Aluminum incorporated on the germanium sublattice (Al_Ge) in orthorhombic Cu2CdGeS4 was studied in r2SCAN with HSE06 band edges, where its (0/1-) charge transition level above the VBM equals 0.09 eV and its (0/1-) charge transition level below the CBM equals 1.59 eV. Within r2SCAN, Cu3Au-type MnPt3 is found to have a magnetic moment per atom of 1.1 μB per atom. Measurements on MnPt3 (Pm-3m) find a saturation moment per atom of 1.01 μB (Cu3Au type, 0 K, ordered state).